- Sn<sub>3</sub>Sb<sub>2</sub> [R-3m, No. 166]: r²SCAN+rVV10 formation energy from the elements 0.0 eV/atom
- CuAl2-type TiN<sub>2</sub>: r2SCAN formation energy from the elements -0.9 eV/atom
- RbB<sub>2</sub>F<sub>7</sub> [Pc, No. 7]: r²SCAN+rVV10 formation energy from the elements -3.2 eV/atom
- Y<sub>2</sub>ReOs<sub>2</sub>Al [C2/m, No. 12]: r2SCAN formation energy from the elements -0.4 eV/atom
- TaNb<sub>6</sub>Bi [Pm-3, No. 200]: r2SCAN formation energy from the elements 0.0 eV/atom
- AuInO<sub>2</sub> [P6<sub>3</sub>/mmc, No. 194]: r2SCAN formation energy from the elements -1.2 eV/atom
- Bi2ZrB2O8 [R-3m]: r²SCAN+rVV10 formation energy from the elements -2.3 eV/atom
- Li2RuSi [P42/mmc]: r2SCAN formation energy from the elements -0.3 eV/atom
- In<sub>7</sub>GeIrO<sub>8</sub> [F-43m, No. 216]: r2SCAN formation energy from the elements -1.5 eV/atom
- Zn<sub>4</sub>BAsO<sub>4</sub> [I-4, No. 82]: r2SCAN formation energy from the elements -1.3 eV/atom
- Rb<sub>7</sub>Au<sub>3</sub>W<sub>2</sub>O<sub>8</sub> [Cm, No. 8]: r²SCAN+rVV10 formation energy from the elements -1.6 eV/atom
- Na<sub>2</sub>ThTi<sub>3</sub>O<sub>9</sub> [P2<sub>1</sub>/c, No. 14]: r2SCAN formation energy from the elements -3.2 eV/atom
- Hg<sub>2</sub>MoO<sub>4</sub>·H<sub>2</sub>O [P-1, No. 2]: r²SCAN+D4 formation energy from the elements -1.3 eV/atom
- SnICl2 [P-1]: r²SCAN+rVV10 formation energy from the elements -0.9 eV/atom
- Rh<sub>2</sub>Th<sub>3</sub>B<sub>2</sub>N<sub>3</sub> [I4/mmm, No. 139]: r2SCAN formation energy from the elements -1.3 eV/atom
- MgTi<sub>2</sub>CN<sub>2</sub> [P-3m1, No. 164]: r2SCAN formation energy from the elements -1.3 eV/atom
- AcThBiSb [R3m, No. 160]: r²SCAN+rVV10 formation energy from the elements -1.2 eV/atom
- CsZnF<sub>3</sub> [Pm-3m, No. 221]: r2SCAN formation energy from the elements -2.8 eV/atom
- CsCuMoO4 [F-43m]: HSE06 formation energy from the elements -1.7 eV/atom
- K<sub>2</sub>UGeO<sub>6</sub> [P4<sub>2</sub>/m, No. 84]: r²SCAN+rVV10 formation energy from the elements -2.6 eV/atom
- Sn2I3Br [Pmn21]: r²SCAN+rVV10 formation energy from the elements -0.6 eV/atom
- Ba2ZnTeO6 [R-3m]: r2SCAN formation energy from the elements -2.2 eV/atom
- ordered TaSe<sub>1.5</sub>S<sub>1.5</sub> [P2<sub>1</sub>/m, No. 11], no spin: vdW-DF3-opt2 formation energy from the elements -0.8 eV/atom
- LiCdInO<sub>3</sub> [C2/c, No. 15]: r2SCAN formation energy from the elements -1.7 eV/atom